Nd on Sr's site in SrZr4(AsO4)6 (space group R-3) (in the growth that favours it most) was studied in r²SCAN with HSE06 band edges, where its formation energy ΔE$_f$ with the Fermi level at the center of the bandgap equals 1.14 eV.
Sn2IBr3 (space group C2/m) was studied in r²SCAN+rVV10, where its calculated E$_g$^dir equals 2.29 eV and its calculated fundamental gap including spin–orbit effects equals 2.19 eV.